First-principles data

Formula	Space group	System	Method	Remark	Result
Ag2GeSTe2	Cmc21	-	DFT (PBEsol)	without LO-TO splitting	highest optical phonon frequency at Γ 306 cm-1
hexagonal ordered Mg2IrGe0.5Si0.5	P-6m2, no. 187	-	DFT (LDA)	-	electronic DOS in a window of about ±0.4 eV centered on the Fermi energy 0.274 states/eV per atom
orthorhombic Ga3 In3 La2 Y1	Amm2, no. 38	-	DFT (r2SCAN)	-	electronic DOS in a window of about ±0.4 eV centered on the Fermi energy 0.531 states/eV per atom; energy relative to the composition-weighted average of InYGa and InLaGa in their P-62m forms 3.648 meV atom⁻¹
MgCrPd6	P4/mmm	neutral Mg vacancy, 32-atom cell	DFT (r2SCAN)	-	electronic DOS in a window of about ±0.4 eV centered on the Fermi energy 0.994 states/eV per atom; total magnetization of the cell 0.011 Bohr magnetons; highest spin magnetic moment among all atomic sites 3.497 Bohr magnetons
monoclinic ordered Cs0.5K1.5MgPb	Pm, no. 6	Na_Mg center, 1 in 8	DFT (r2SCAN)	-	substitution energy 0.4 eV
Fe3Ge	Fm-3m	Bi substituting for Ge, 1 in 8	DFT (r2SCAN)	doubtful	substitution energy 2.4 eV
Ni2CuAl	Pmmm	(110) surface, 6.2 Å film	DFT (r2SCAN)	-	calculated electronic band gap 0.0 eV
tetragonal O4 Sn1 V1 (110)	I41md, no. 109	6.9 Å film	hybrid DFT (HSE06)	-	IP 6.7 eV
Pd2Te3Se	P21	neutral Pd vacancy (next to 1 Se and 5 Te), 24-atom cell, from the pure elements	vdW-DF-C09	doubtful: it includes the strain energy of another functional's geometry	defect formation energy 1.0 eV
SnSi4	Imm2	In substituting for Sn, 1 in 10	hybrid DFT (HSE06)	-	calculated largest gap near E_F 0.211 eV; calculated occupied-unoccupied gap 0.000 eV
orthorhombic ordered Cd0.2Zn0.8S (100)	Imm2, no. 44	7.7 Å film	DFT (r2SCAN)	-	electron affinity 3.6 eV
triclinic Cs1 S2 Se1 Ti1 (110)	P-1, no. 2	13.7 Å film	PET-MAD-S 1.6+D3(BJ) (machine-learned potential)	-	surface energy 0.7 J/m2
tetragonal LiGaS2 (lithium thiogallate)	I-42d, no. 122	-	hybrid DFT (HSE06)	-	formation energy per atom -1.1 eV per atom
orthorhombic MgAl2O4 (magnesium aluminate)	Cmcm, no. 63	vanadium replacing magnesium, 1 in 10	MS0	doubtful	calculated largest gap near E_F 3.257 eV
Ag1 Au1 Pd1	-	(100) film, about 9 Å thick (on the ordered crystal's own axes), with Cu for the outermost Ag	DFT (r2SCAN)	-	WF 5.0 eV
Sr2LaInTe4	P2/m	Sb substituting for Te (next to 2 In, 1 La and 3 Sr), 1 in 16	SG4	doubtful: it includes the strain energy of another functional's geometry	substitution energy 1.4 eV
monoclinic Mo2 Nb1 Se6	Cm, no. 8	-	r2SCAN+D3(BJ)-ATM	-	calculated electronic band gap 0.0 eV
tetragonal Ac1 N4 V1 Zn2 (100)	I-42m, no. 121	5.3 Å film	BEEF-vdW	-	electron affinity 4.3 eV
TiCoNi2Al4	P4/mmm	Mg substituting for Ti, 1 in 4	MS0	-	electronic DOS in a window of about ±0.4 eV centered on the Fermi energy 0.489 states/eV per atom
monoclinic Ca1 Ga4 O7	C2/c, no. 15	P_O center (site 1 of 4), 1 in 14	DD-r2SCANH	doubtful: the k-mesh, or the interpolation on it, may be too coarse	calculated largest gap near E_F 1.023 eV; total magnetization of the cell 0.000 Bohr magnetons; highest spin magnetic moment among all atomic sites 0.000 Bohr magnetons
tetragonal Au2 Ba1 Mg2	I4/mmm, no. 139	Ag_Au center, 1 in 10	BLYP	doubtful: it includes the strain energy of another functional's geometry	substitution energy 1.1 eV
orthorhombic Bi4 La3 Y1	Cmmm, no. 65	-	hybrid DFT (HSE06)	-	electronic DOS in a window of about ±0.4 eV centered on the Fermi energy 0.097 states/eV per atom
monoclinic ordered HfSe0.25S0.75Te	Cm, no. 8	-	DFT (LDA)	doubtful: it includes the strain energy of another functional's geometry	energy relative to the composition-weighted average of HfSTe and HfSeTe in their P2/m forms 1.504 meV atom⁻¹
rhombohedral Cr1 Mn3 S6	R-3, no. 148	-	DFT (LDA)	-	electronic DOS in a window of about ±0.4 eV centered on the Fermi energy 0.736 states/eV per atom; degree of spin polarisation around E_F -5.05 %; highest spin magnetic moment among all atomic sites 3.399 Bohr magnetons